We ran r2SCAN ΔSCF on r2SCAN+rVV10 geometries on a C atom (bonded to 3 H and B, and to Hf of the surface) of intact adsorbed BMe3 on hydroxyl-covered monoclinic HfO2(-111) with OH densities of 2.3 nm⁻² (terminal) and 2.3 nm⁻² (bridging) (adsorbed at a surface density of 0.76 × 10¹⁴ per cm²) (remark: its lab check passed, but had no case like this) and found that its C 1s binding energy (referenced to the vacuum level of the adsorbate-free surface, calibrated to one measured line) is 288.14 eV.

When a Si atom (bonded to 1 O at 1.72 Å and 2 Si at 2.40 to 2.42 Å; 2.1 Å from the defect's centre; 0.3 Å into the Si from the interface) at an O vacancy with added 2 H (charge +2; 1.4 Å into the amorphous HfO2 from the interface) in a stack of HfO2 layer on the (001) surface of silicon is calculated with r2SCAN ΔSCF on HSE06 geometries (remark: atoms' shifts narrowly missed their lab check; one small model of the interface; the passivant doesn't stay bonded at the defect; the frozen core made Si's shifts 12% too large in test molecules), the ΔE_B(Si 2p) relative to the same atom in the defect-free system is -0.56 eV.

We ran harmonic transition-state theory on rev-vdW-DF2 on the reaction TiCpCl3* → TiCpCl2* + Cl* on Al-terminated γ-TiAl(110) precovered with 3.7 CH3CH(CH2)CH3 per nm² (in-plane cell area 1.37 nm²) (remark: this method missed its lab check on clean surfaces' barriers; the barrier may be too high, as the path starts above the reactants' lowest state; the surface itself rearranges; the layer rearranges into a higher form than its reference, and a lower one may exist; may include a further rebuilding of the surface; may be too fast, as any rise to the separated fragments isn't counted) and found that its log10 γ (reaction probability per gas-phase collision with the surface, no blocking by the layer, 300 °C) is -6.8.

We ran PBE0-D3(BJ) on r2SCAN+rVV10 geometries on the reaction Si-N + HBr → Si-Br + H-N of one molecule with one Si-N bond in amorphous SiOCN network in which 11% of the atoms are hydrogen (simulation cell Si40O40N18C10H14) (attack on one representative Si center with 1 O, 2 N and 1 C neighbors, breaking its 1.78 Å bond to the N that bridges 3 Si at 109° and 126° to that bond) (remark: the same calculation in r2SCAN+rVV10 missed its lab check on reaction energies; the glass is a bond-switching model; the attacked bond doesn't fully break) and found that its product-state energy with the free molecule plus empty glass as the zero of energy (negative = more stable) is 0.60 eV.

When H in an interstitial position (H_i) in clausthalite (PbSe) is calculated with DD-RSH-CAM (remark: a charge may not be stable; a further charge may be stable; this method missed its lab check), the highest stable defect charge state is 1 e and the minimum stable charge state is -1 e.

When Sn substituting for Te (Sn_Te) in Bi3SbTe6 in R-3m, #166 (ordered alloy, Wyckoff position 6c with 3 Bi neighbors at an average distance of 3.07 Å, chemical potentials of the pure elements) is calculated with HSE06 (remark: not checked against measurements), the defect formation enthalpy with the Fermi energy at midgap is 1.35 eV, the thermodynamically stable charge state at E_F = E_VBM + E_g/2 is -2 e, the E_f(q = +4, E_F = E_VBM) is 0.46 eV, the E_f(q = 0, E_F = E_VBM) is 1.45 eV and the E_f(q = -2, E_F = E_VBM) is 2.07 eV.

We ran optB88-vdW//rev-vdW-DF2 on the reaction Rh(EtCp)(cod)* + O* → Rh(cyclo[CH2CH2CHCHCH2CHCHCH])(EtCp)* + OH* on Rh(211) precovered with 7.9 O per nm² (1.78 nm² cell, cod: 1,5-cyclooctadiene) (remark: the same calculation in rev-vdW-DF2 missed its lab check on clean surfaces' barriers; the layer rearranges into a higher form than its reference, and a lower one may exist) and found that its barrier height from the separately adsorbed reactants is 1.33 eV.

When a substitutional fluorine impurity (F_O) in an amorphous oxide of Ga and Zn in the atomic ratio 1:1 (site: O, original bonds: O–Ga 1.84 Å, O–Ga 1.86 Å, O–Zn 1.94 Å) is calculated with r2SCAN (remark: a learned potential made the glass; not checked against measurements; one site in one model), the Fermi level, counted upwards from the conduction band minimum, at which the ion takes two electrons and parts into a neutral O vacancy and a distant ion (charge +1) is 0.34 eV.

When the ligand transfer F* + Al(CH3)3 → CH3* + AlF(CH3)2, which hands CH3 to the added Al atom (originally bonded to 5 F; already with 2 CH3 in place of as many F) on α-AlF3(01-12) plus one AlF3 unit (surface area of 1.92 nm² per cell) is calculated with r2SCAN+rVV10 (remark: this method missed its lab check on barriers; a lower path may exist; other bonds change too; the saddle may be that of another motion), the E_a from the adsorbed state is 1.91 eV, the transition state energy with respect to the separated reactants is -0.09 eV and the activation energy of the reverse reaction, measured from the adsorbed products is 1.05 eV.

When one impact of a neutral 25 eV Ar atom on uncovered amorphous InGaZnO4 surface (normal incidence, impact line 0.86 Å from an O atom 2.0 Å below the top and 1.02 Å from a Zn atom 2.0 Å below the top, slab at 0 K) is calculated with r2SCAN molecular dynamics (remark: not checked against measurements; one trajectory, not a mean; a learned potential made the glass), the number of the slab's bonds left broken between the atoms that remain, after relaxing is 5 and the number of bonds formed in the slab between the remaining atoms after relaxation is 9.

When gaseous LaH(NMe2)2 (name: bis(dimethylamido)hydridolanthanum) is calculated with binary-encounter-Bethe (BEB) theory on G0W0 levels//ωB97X-D3(BJ) (remark: not checked against measurements), the Maxwellian-averaged ionization rate coefficient at an electron temperature of 2 eV is 1.7e-15 m³/s, the Maxwellian-averaged ionization rate coefficient at an electron temperature of 3 eV is 9.6e-15 m³/s, the Maxwellian-averaged ionization rate coefficient at an electron temperature of 5 eV is 4.7e-14 m³/s and the Maxwellian-averaged ionization rate coefficient at an electron temperature of 10 eV is 2e-13 m³/s.

We ran r2SCAN with half a core hole on an O atom (neighbours Ga at 1.84 Å (which has 4 O), Zn at 1.90 Å (4 O), Zn at 1.91 Å (4 O); 3.25 Å from the defect) at an O vacancy (charge 0; the missing O was bonded to 2 In and 1 Ga; nearest metals In at 1.3 Å, In at 1.8 Å, Ga at 2.9 Å, Zn at 3.3 Å and Zn at 3.5 Å) in amorphous multicomponent oxide with In, Ga and Zn cations in a mole ratio of 1:3:2 (remark: such values missed their lab check; a learned potential made the glass) and found that its O K-edge XAS onset shift vs. the same atom in the defect-free structure is -0.35 eV and its defect-induced shift of the same atom's O K-edge absorption centroid is 0.05 eV.

We ran r2SCAN+rVV10 on a bilayer of GaSe-type Ga2SSe (S-Ga-Ga-Se from the bottom) on GaSe in AbbA BccB stacking (site order bottom to top, uppercase = anion, coherently strained layers) (remark: not checked against measurements) and found that its vertical separation between the closest atomic planes of neighboring layers is 3.225 Å, its potential step ΔV (upper minus lower vacuum) is 195.9 mV, its rigid-layer shear mode frequency is 14.3 cm-1, its rigid-layer LBM frequency is 25.7 cm-1 and its interlayer electron transfer (bottom to top) is 0.91 ×10¹² cm⁻².

When rock salt ZnO with Na on 4.17% of the cation sites and Y on 4.17% of the cation sites (stress-free, one quasi-random Zn44Na2Y2O48 cell) is calculated with r2SCAN+rVV10, the effective CN of Zn is 5.9, the mean bond length at Zn sites is 2.130 Å, the effective CN of Y is 6.0, the mean bond length at Y sites is 2.232 Å, the effective CN of Na is 6.0 and the mean bond length at Na sites is 2.276 Å.

When vanadium (V, which isn't a vacancy) on Zn's site in MgZn3Se4 in P-43m (an ordered alloy, with the pure elements as reservoirs) is calculated with rev-vdW-DF2 with HSE06 band edges (remark: not checked against measurements), the defect formation enthalpy with the Fermi energy at midgap is 1.03 eV and the thermodynamically stable charge state at E_F = E_VBM + E_g/2 is 1 e.

When loss of SiH3 from adsorbed Si3H8, giving SiH3SiH2* and SiH3*, on Si-terminated CoSi2(111) already carrying 1.8 PF3 per nm² (in-plane cell area 1.12 nm²) is calculated with harmonic transition-state theory on rev-vdW-DF2 (remark: this method missed its lab check on clean surfaces' barriers; an adsorbed state may be short-lived), the log10 of the site-normalized backward rate constant in s⁻¹ at unit coverages, 300 °C is -5.8.